Relaxed structures from a DFT study of Cu on Ga's site at the threading edge (a-type) dislocation in GaN (P63mc)

They can include metastable forms and reference structures, such as a clean host or a free molecule. Learned potentials proposed many of the starting structures, and made any amorphous part.

The defect in the dipole's cell (CuGa339N340, charge -2), relaxed in r2SCAN:
680
Lattice="27.1075 0 -0.0001 1.6682 27.6389 -0.0003 0 0 10.3674" pbc="T T T"
Ga 7.635 3.453 0
Ga 18.029 8.421 0
Ga 21.159 8.38 -0.001
Ga 24.294 8.428 -0.001
Ga 14.937 8.549 0.001
Ga 27.396 8.562 -0.001
Ga 11.923 8.753 0
Ga 19.624 11.172 -0.001
Ga 16.581 11.296 -0.001
Ga 4.518 17.373 -0.001
Ga 7.614 17.425 0
Ga 10.706 17.377 0
Ga 21.164 19.534 0.074
N 18.026 8.427 1.949
N 21.159 8.382 1.949
N 24.297 8.431 1.948
N 14.931 8.562 1.949
N 27.403 8.572 1.947
N 3.319 8.796 1.938
N 11.913 8.775 1.942
N 6.135 9.193 1.89
N 9.096 9.173 1.894
N 19.626 11.176 1.939
N 22.694 11.174 1.939
N 16.586 11.306 1.941
N 25.74 11.303 1.939
N 1.627 11.532 1.939
N 13.597 11.526 1.941
N 4.562 11.827 1.925
N 10.667 11.814 1.927
N 7.618 11.939 1.922
N 21.159 13.92 1.926
N 18.143 14.032 1.929
N 24.18 14.019 1.928
N 15.173 14.283 1.939
N 27.153 14.276 1.937
N 3.023 14.521 1.935
N 12.2 14.519 1.937
N 6.073 14.657 1.935
N 9.158 14.656 1.935
N 19.675 16.711 1.905
N 22.647 16.69 1.902
N 16.747 17.034 1.934
N 25.574 17.013 1.931
N 1.46 17.24 1.936
N 13.757 17.252 1.938
N 4.516 17.382 1.94
N 7.614 17.431 1.941
N 10.708 17.387 1.941
N 21.172 19.478 1.937
N 23.906 19.749 1.915
N 18.416 19.774 1.919
N 26.899 19.946 1.929
N 15.418 19.973 1.933
N 2.887 20.085 1.941
N 12.331 20.105 1.943
N 6.033 20.164 1.945
N 9.192 20.172 1.946
N 19.482 0.167 1.964
N 22.84 0.203 1.965
N 16.12 0.258 1.967
N 26.237 0.346 1.962
N 2.538 0.52 1.963
N 12.719 0.451 1.966
N 9.314 0.645 1.97
N 5.941 0.671 1.969
N 17.84 2.917 1.962
N 21.154 2.888 1.961
N 24.485 2.949 1.962
N 14.497 3.034 1.965
N 0.751 3.085 1.962
N 11.095 3.235 1.97
N 4.169 3.272 1.968
N 7.634 3.446 1.982
N 19.528 5.625 1.958
N 22.787 5.632 1.957
N 16.265 5.697 1.96
N 26.068 5.717 1.959
N 12.962 5.849 1.965
N 2.287 5.877 1.963
N 5.702 6.149 1.974
N 9.559 6.121 1.977
N 17.562 22.533 1.961
N 24.725 22.495 1.959
N 14.181 22.745 1.954
N 28.124 22.695 1.951
N 4.332 22.832 1.953
N 7.614 22.892 1.954
N 10.886 22.864 1.954
N 19.437 25.105 1.97
N 22.847 25.079 1.97
N 26.282 25.247 1.959
N 16.007 25.314 1.961
N 2.577 25.426 1.957
N 12.62 25.509 1.961
N 5.944 25.564 1.96
N 9.28 25.597 1.962
N 21.137 22.277 2.125
Ga 19.722 18.529 2.541
Ga 22.605 18.501 2.538
Ga 19.491 2.006 2.59
Ga 22.825 2.041 2.591
Ga 16.151 2.097 2.592
Ga 26.195 2.177 2.592
Ga 12.764 2.291 2.594
Ga 2.493 2.356 2.594
Ga 5.926 2.529 2.598
Ga 9.337 2.503 2.598
Ga 21.157 4.725 2.592
Ga 17.881 4.754 2.592
Ga 24.444 4.784 2.592
Ga 0.659 4.917 2.592
Ga 14.581 4.871 2.593
Ga 4.054 5.108 2.596
Ga 11.207 5.072 2.598
Ga 7.645 5.309 2.636
Ga 16.433 7.534 2.595
Ga 19.578 7.463 2.593
Ga 22.741 7.47 2.593
Ga 25.897 7.553 2.593
Ga 1.899 7.698 2.594
Ga 13.334 7.674 2.596
Ga 4.911 7.909 2.594
Ga 10.321 7.886 2.597
Ga 21.159 10.217 2.592
Ga 18.071 10.264 2.593
Ga 24.252 10.267 2.592
Ga 15.024 10.404 2.593
Ga 27.307 10.413 2.592
Ga 3.196 10.637 2.589
Ga 12.032 10.62 2.591
Ga 6.114 10.982 2.589
Ga 9.115 10.968 2.591
Ga 19.624 13.004 2.587
Ga 22.693 13.002 2.586
Ga 16.594 13.144 2.588
Ga 25.732 13.139 2.587
Ga 1.606 13.379 2.588
Ga 13.617 13.375 2.589
Ga 4.579 13.64 2.591
Ga 10.647 13.631 2.592
Ga 7.615 13.741 2.591
Ga 21.156 15.734 2.576
Ga 24.188 15.844 2.576
Ga 18.134 15.861 2.577
Ga 15.191 16.135 2.585
Ga 27.135 16.125 2.584
Ga 3.021 16.352 2.589
Ga 12.201 16.352 2.59
Ga 6.075 16.478 2.591
Ga 9.153 16.478 2.592
Ga 16.864 18.892 2.58
Ga 25.455 18.868 2.577
Ga 1.369 19.08 2.584
Ga 13.845 19.093 2.585
Ga 4.475 19.214 2.588
Ga 10.749 19.22 2.589
Ga 7.614 19.262 2.589
Ga 22.968 21.448 2.551
Ga 19.301 21.488 2.553
Ga 26.474 21.749 2.564
Ga 15.821 21.782 2.567
Ga 2.704 21.91 2.58
Ga 12.507 21.934 2.582
Ga 5.985 21.996 2.585
Ga 9.243 22.005 2.586
Ga 21.139 24.133 2.569
Ga 24.59 24.315 2.574
Ga 17.69 24.358 2.575
Ga 28.016 24.519 2.581
Ga 14.28 24.576 2.582
Ga 4.285 24.664 2.585
Ga 7.617 24.729 2.587
Ga 10.934 24.7 2.586
Ga 19.461 26.95 2.585
Ga 22.827 26.923 2.585
Ga 16.058 27.15 2.588
Ga 26.228 27.077 2.588
Ga 2.532 27.256 2.589
Ga 5.931 27.406 2.59
Ga 9.291 27.443 2.591
Ga 12.655 27.351 2.59
Ga 7.609 8.453 2.72
N 21.159 4.745 4.55
N 24.444 4.806 4.549
N 16.439 7.531 4.54
N 19.58 7.464 4.541
N 22.741 7.472 4.541
N 25.89 7.551 4.538
N 1.881 7.688 4.534
N 13.351 7.662 4.536
N 4.875 7.883 4.524
N 10.354 7.86 4.527
N 7.607 8.16 4.513
N 18.064 10.248 4.535
N 21.159 10.205 4.534
N 24.258 10.254 4.534
N 15.014 10.383 4.535
N 27.316 10.393 4.533
N 3.206 10.616 4.53
N 12.021 10.598 4.532
N 6.128 10.939 4.507
N 9.099 10.923 4.51
N 19.615 12.98 4.525
N 22.701 12.979 4.524
N 16.574 13.115 4.528
N 25.751 13.112 4.526
N 13.597 13.348 4.532
N 1.625 13.353 4.53
N 4.596 13.615 4.524
N 10.629 13.604 4.526
N 7.615 13.718 4.521
N 21.155 15.699 4.508
N 18.108 15.821 4.511
N 24.212 15.807 4.509
N 15.173 16.104 4.528
N 27.152 16.096 4.526
N 3.036 16.33 4.53
N 12.185 16.329 4.531
N 6.08 16.462 4.531
N 9.147 16.461 4.531
N 22.647 18.436 4.46
N 19.672 18.46 4.464
N 25.467 18.831 4.517
N 16.85 18.854 4.521
N 1.377 19.06 4.531
N 13.837 19.072 4.533
N 4.48 19.205 4.536
N 10.744 19.21 4.537
N 7.614 19.255 4.538
N 15.793 21.788 4.542
N 26.502 21.758 4.539
N 2.712 21.92 4.543
N 12.5 21.94 4.545
N 5.987 22.005 4.545
N 9.242 22.012 4.546
N 17.669 24.408 4.549
N 24.608 24.368 4.547
N 14.268 24.606 4.55
N 28.027 24.555 4.547
N 4.291 24.691 4.549
N 19.491 2.042 4.556
N 16.145 2.133 4.557
N 22.831 2.076 4.554
N 26.2 2.214 4.553
N 12.757 2.326 4.56
N 2.496 2.392 4.558
N 9.331 2.529 4.569
N 5.928 2.555 4.568
N 17.882 4.774 4.551
N 0.655 4.941 4.551
N 14.584 4.893 4.554
N 4.05 5.135 4.56
N 11.207 5.099 4.563
N 7.639 5.322 4.595
N 19.182 21.512 4.56
N 23.099 21.477 4.558
N 21.136 24.221 4.577
N 7.618 24.749 4.55
N 10.929 24.721 4.55
N 19.452 27 4.558
N 22.834 26.973 4.557
N 26.238 27.121 4.553
N 16.046 27.191 4.556
N 2.54 27.295 4.553
N 5.936 27.436 4.557
N 12.645 27.383 4.557
N 9.289 27.469 4.558
Ga 19.481 0.182 5.183
Ga 22.834 0.223 5.182
Ga 16.125 0.277 5.182
Ga 26.231 0.373 5.182
Ga 2.536 0.549 5.182
Ga 12.723 0.475 5.182
Ga 5.941 0.691 5.183
Ga 9.317 0.663 5.182
Ga 17.842 2.93 5.182
Ga 21.153 2.902 5.182
Ga 24.481 2.968 5.181
Ga 0.746 3.111 5.181
Ga 14.501 3.053 5.182
Ga 4.167 3.303 5.181
Ga 11.098 3.261 5.182
Ga 7.635 3.453 5.183
Ga 19.531 5.631 5.181
Ga 22.785 5.64 5.181
Ga 16.272 5.702 5.18
Ga 26.061 5.727 5.179
Ga 2.277 5.887 5.174
Ga 12.972 5.855 5.176
Ga 9.56 6.141 5.173
Ga 5.704 6.176 5.171
Ga 18.028 8.42 5.184
Ga 21.159 8.379 5.183
Ga 24.294 8.426 5.183
Ga 14.936 8.547 5.185
Ga 27.397 8.56 5.183
Ga 3.308 8.775 5.181
Ga 11.923 8.753 5.184
Ga 6.164 9.137 5.161
Ga 9.063 9.115 5.163
Ga 19.623 11.167 5.183
Ga 22.696 11.166 5.183
Ga 16.578 11.291 5.183
Ga 25.747 11.29 5.182
Ga 1.634 11.514 5.18
Ga 13.589 11.505 5.181
Ga 4.579 11.801 5.177
Ga 10.648 11.787 5.178
Ga 7.617 11.916 5.176
Ga 21.158 13.909 5.179
Ga 18.131 14.017 5.181
Ga 24.191 14.006 5.18
Ga 15.162 14.265 5.178
Ga 27.163 14.26 5.177
Ga 3.036 14.503 5.181
Ga 12.187 14.5 5.182
Ga 6.078 14.644 5.181
Ga 9.152 14.643 5.182
Ga 19.661 16.685 5.177
Ga 22.659 16.669 5.176
Ga 16.746 17.02 5.172
Ga 25.574 17.002 5.171
Ga 1.461 17.227 5.18
Ga 13.756 17.236 5.181
Ga 4.518 17.374 5.183
Ga 7.614 17.425 5.183
Ga 10.707 17.378 5.183
Ga 23.862 19.728 5.166
Ga 18.456 19.752 5.17
Ga 26.87 19.94 5.175
Ga 15.444 19.964 5.177
Ga 2.873 20.085 5.179
Ga 12.344 20.103 5.181
Ga 6.03 20.167 5.182
Ga 9.196 20.174 5.182
Ga 21.122 22.336 5.202
Ga 24.712 22.519 5.166
Ga 17.571 22.557 5.169
Ga 28.108 22.716 5.172
Ga 4.325 22.849 5.178
Ga 14.196 22.761 5.174
Ga 7.614 22.906 5.18
Ga 10.894 22.877 5.179
Ga 19.443 25.127 5.19
Ga 22.837 25.1 5.19
Ga 16.019 25.335 5.179
Ga 26.268 25.272 5.179
Ga 2.569 25.453 5.179
Ga 12.628 25.528 5.18
Ga 5.943 25.586 5.18
Ga 9.283 25.615 5.181
Ga 21.167 19.187 5.277
N 22.841 0.204 7.147
N 16.119 0.259 7.149
N 26.239 0.347 7.145
N 2.539 0.52 7.147
N 12.717 0.452 7.149
N 17.84 2.916 7.146
N 21.154 2.888 7.145
N 24.485 2.949 7.145
N 14.497 3.035 7.148
N 0.751 3.086 7.146
N 19.528 5.625 7.142
N 22.787 5.632 7.141
N 16.265 5.697 7.144
N 26.068 5.717 7.143
N 12.962 5.849 7.149
N 2.287 5.877 7.147
N 18.026 8.427 7.133
N 21.159 8.383 7.132
N 24.296 8.432 7.132
N 14.931 8.562 7.133
N 27.403 8.573 7.131
N 3.318 8.796 7.122
N 11.913 8.775 7.125
N 6.135 9.193 7.074
N 9.096 9.173 7.077
N 19.627 11.178 7.123
N 22.693 11.177 7.123
N 16.587 11.307 7.125
N 25.739 11.305 7.124
N 1.627 11.532 7.123
N 13.597 11.526 7.125
N 4.562 11.826 7.109
N 10.667 11.814 7.111
N 7.618 11.939 7.105
N 21.159 13.925 7.109
N 18.145 14.037 7.115
N 24.178 14.025 7.114
N 15.173 14.282 7.121
N 27.152 14.275 7.119
N 3.023 14.52 7.119
N 12.2 14.519 7.12
N 6.073 14.657 7.118
N 9.158 14.656 7.119
N 19.675 16.727 7.097
N 22.646 16.708 7.095
N 16.746 17.031 7.112
N 25.575 17.01 7.109
N 1.46 17.24 7.12
N 13.757 17.251 7.122
N 4.516 17.382 7.124
N 7.614 17.431 7.125
N 10.708 17.387 7.125
N 21.168 19.474 7.066
N 23.912 19.739 7.089
N 18.409 19.766 7.094
N 26.901 19.946 7.114
N 15.415 19.973 7.117
N 2.888 20.085 7.124
N 12.329 20.106 7.126
N 6.034 20.164 7.129
N 9.192 20.172 7.129
N 17.534 22.545 7.129
N 24.753 22.507 7.126
N 14.175 22.747 7.134
N 28.13 22.697 7.131
N 4.334 22.833 7.135
N 7.614 22.892 7.137
N 10.884 22.864 7.137
N 26.288 25.25 7.142
N 16.001 25.317 7.144
N 2.579 25.426 7.141
N 12.618 25.51 7.144
N 5.945 25.564 7.143
N 9.279 25.598 7.145
N 19.482 0.164 7.15
N 9.313 0.646 7.153
N 5.941 0.672 7.153
N 11.095 3.236 7.153
N 4.169 3.273 7.152
N 7.634 3.446 7.166
N 5.702 6.149 7.158
N 9.559 6.121 7.16
N 21.128 22.31 7.165
N 19.421 25.107 7.152
N 22.861 25.079 7.152
Ga 19.491 2.005 7.777
Ga 22.826 2.041 7.776
Ga 16.15 2.098 7.777
Ga 26.196 2.178 7.776
Ga 12.763 2.292 7.778
Ga 2.493 2.356 7.778
Ga 5.926 2.529 7.781
Ga 9.337 2.503 7.782
Ga 21.157 4.725 7.776
Ga 17.881 4.753 7.776
Ga 24.444 4.784 7.776
Ga 0.659 4.917 7.776
Ga 14.581 4.871 7.777
Ga 4.054 5.108 7.78
Ga 11.207 5.073 7.782
Ga 7.645 5.309 7.82
Ga 16.433 7.535 7.779
Ga 19.578 7.463 7.777
Ga 22.741 7.47 7.777
Ga 25.896 7.553 7.777
Ga 1.899 7.698 7.778
Ga 13.334 7.675 7.78
Ga 4.91 7.909 7.778
Ga 10.321 7.886 7.78
Ga 21.159 10.218 7.776
Ga 18.071 10.264 7.777
Ga 24.251 10.268 7.776
Ga 15.025 10.405 7.777
Ga 27.306 10.414 7.776
Ga 3.195 10.636 7.773
Ga 12.032 10.62 7.774
Ga 6.114 10.982 7.773
Ga 9.115 10.968 7.774
Ga 19.626 13.007 7.773
Ga 22.692 13.005 7.772
Ga 16.595 13.146 7.774
Ga 25.73 13.142 7.773
Ga 1.606 13.378 7.771
Ga 13.617 13.375 7.772
Ga 4.579 13.64 7.775
Ga 10.647 13.631 7.775
Ga 7.615 13.741 7.775
Ga 21.156 15.74 7.765
Ga 18.136 15.866 7.77
Ga 24.185 15.851 7.768
Ga 15.191 16.133 7.769
Ga 27.135 16.123 7.767
Ga 3.021 16.351 7.773
Ga 12.2 16.352 7.774
Ga 6.075 16.478 7.775
Ga 9.153 16.478 7.775
Ga 19.72 18.548 7.766
Ga 22.601 18.524 7.764
Ga 16.855 18.884 7.762
Ga 25.463 18.859 7.76
Ga 1.372 19.079 7.769
Ga 13.841 19.092 7.77
Ga 4.476 19.214 7.771
Ga 10.748 19.22 7.773
Ga 7.614 19.262 7.773
Ga 19.187 21.493 7.765
Ga 23.103 21.454 7.765
Ga 26.495 21.749 7.758
Ga 15.801 21.783 7.76
Ga 2.708 21.91 7.764
Ga 12.503 21.934 7.765
Ga 5.986 21.996 7.768
Ga 9.242 22.005 7.769
Ga 21.136 24.155 7.821
Ga 24.603 24.324 7.771
Ga 17.677 24.366 7.771
Ga 28.02 24.52 7.767
Ga 14.276 24.578 7.768
Ga 4.286 24.665 7.769
Ga 7.617 24.729 7.771
Ga 10.933 24.701 7.77
Ga 22.83 26.923 7.783
Ga 19.457 26.951 7.783
Ga 26.231 27.079 7.773
Ga 16.056 27.152 7.774
Ga 2.533 27.257 7.773
Ga 5.932 27.406 7.774
Ga 9.291 27.444 7.774
Ga 12.654 27.352 7.774
Ga 7.609 8.453 7.904
N 19.491 2.042 9.74
N 16.143 2.135 9.741
N 22.833 2.079 9.739
N 26.201 2.215 9.737
N 12.756 2.327 9.744
N 2.496 2.392 9.742
N 21.159 4.746 9.734
N 17.882 4.774 9.735
N 24.445 4.808 9.733
N 0.655 4.942 9.735
N 14.584 4.894 9.737
N 4.05 5.136 9.744
N 11.207 5.1 9.746
N 16.44 7.532 9.724
N 19.58 7.465 9.725
N 22.741 7.473 9.724
N 25.89 7.553 9.722
N 1.88 7.689 9.717
N 13.352 7.663 9.72
N 4.875 7.883 9.707
N 10.354 7.86 9.711
N 7.607 8.16 9.697
N 21.159 10.208 9.718
N 18.066 10.251 9.719
N 24.257 10.256 9.718
N 15.017 10.385 9.719
N 27.314 10.396 9.717
N 3.205 10.615 9.713
N 12.021 10.597 9.716
N 6.128 10.939 9.691
N 9.099 10.922 9.694
N 19.618 12.986 9.709
N 22.698 12.985 9.708
N 16.581 13.123 9.713
N 25.744 13.12 9.711
N 13.597 13.345 9.716
N 1.625 13.351 9.714
N 4.596 13.614 9.707
N 10.629 13.604 9.709
N 7.615 13.717 9.705
N 21.155 15.712 9.689
N 18.128 15.843 9.701
N 24.191 15.829 9.698
N 15.171 16.097 9.712
N 27.153 16.089 9.71
N 3.037 16.328 9.714
N 12.185 16.328 9.715
N 6.081 16.462 9.714
N 9.146 16.461 9.715
N 19.72 18.524 9.677
N 22.593 18.503 9.674
N 16.828 18.832 9.701
N 25.489 18.809 9.697
N 1.385 19.058 9.715
N 13.828 19.07 9.717
N 4.482 19.204 9.72
N 10.741 19.209 9.721
N 7.614 19.255 9.721
N 23.239 21.437 9.702
N 19.047 21.473 9.703
N 15.768 21.788 9.729
N 26.528 21.758 9.727
N 2.72 21.92 9.727
N 12.491 21.94 9.729
N 5.989 22.005 9.729
N 9.24 22.012 9.729
N 21.133 24.255 9.743
N 17.666 24.41 9.738
N 24.611 24.369 9.736
N 14.265 24.608 9.734
N 28.029 24.556 9.731
N 4.292 24.692 9.733
N 7.618 24.75 9.734
N 10.928 24.722 9.734
N 19.443 27.005 9.747
N 22.842 26.977 9.747
N 26.241 27.122 9.737
N 16.043 27.193 9.74
N 2.541 27.296 9.737
N 5.936 27.437 9.74
N 12.644 27.384 9.741
N 9.289 27.47 9.741
N 9.331 2.53 9.752
N 5.928 2.555 9.752
N 7.639 5.323 9.779
Ga 6.164 9.137 10.345
Ga 9.063 9.115 10.347
Ga 18.419 19.744 10.347
Ga 23.898 19.717 10.346
Cu 21.111 22.028 10.291
Ga 19.481 0.175 10.361
Ga 22.832 0.221 10.365
Ga 16.126 0.275 10.365
Ga 26.231 0.373 10.365
Ga 2.536 0.55 10.366
Ga 12.723 0.475 10.366
Ga 5.941 0.691 10.366
Ga 9.317 0.664 10.366
Ga 17.842 2.929 10.365
Ga 21.154 2.901 10.365
Ga 24.482 2.969 10.365
Ga 0.747 3.112 10.365
Ga 14.501 3.054 10.365
Ga 4.167 3.304 10.365
Ga 11.098 3.262 10.366
Ga 19.531 5.631 10.365
Ga 22.785 5.641 10.364
Ga 16.272 5.702 10.364
Ga 26.061 5.728 10.362
Ga 2.277 5.888 10.358
Ga 12.973 5.855 10.36
Ga 9.56 6.142 10.357
Ga 5.704 6.176 10.355
Ga 3.308 8.775 10.365
Ga 22.695 11.171 10.366
Ga 25.744 11.295 10.365
Ga 1.634 11.513 10.364
Ga 13.589 11.505 10.365
Ga 4.579 11.8 10.361
Ga 10.648 11.787 10.362
Ga 7.617 11.916 10.36
Ga 21.158 13.924 10.362
Ga 18.14 14.033 10.362
Ga 24.182 14.023 10.361
Ga 15.162 14.262 10.363
Ga 27.164 14.257 10.362
Ga 3.035 14.502 10.364
Ga 12.187 14.499 10.365
Ga 6.078 14.644 10.365
Ga 9.152 14.642 10.366
Ga 19.688 16.745 10.353
Ga 22.632 16.729 10.351
Ga 16.744 17.012 10.36
Ga 25.577 16.993 10.358
Ga 1.461 17.225 10.362
Ga 13.756 17.234 10.364
Ga 26.878 19.938 10.357
Ga 15.436 19.962 10.359
Ga 2.877 20.085 10.363
Ga 12.34 20.103 10.365
Ga 6.031 20.167 10.366
Ga 9.195 20.174 10.366
Ga 24.721 22.517 10.361
Ga 17.564 22.554 10.36
Ga 28.117 22.716 10.359
Ga 14.187 22.761 10.36
Ga 4.329 22.85 10.362
Ga 7.614 22.907 10.364
Ga 10.89 22.878 10.363
Ga 19.482 25.097 10.358
Ga 22.797 25.07 10.358
Ga 16.023 25.335 10.363
Ga 26.264 25.272 10.363
Ga 2.57 25.454 10.363
Ga 12.627 25.529 10.363
Ga 5.943 25.586 10.364
Ga 9.282 25.616 10.365
